{"compound": "ScIr2Al2", "space_group": "#127", "method": "r2SCAN meta-GGA", "magnitude of the Al quadrupole coupling constant [MHz]": 4.54, "highest zero-field quadrupole resonance frequency of the Al nuclei [MHz]": 1.34}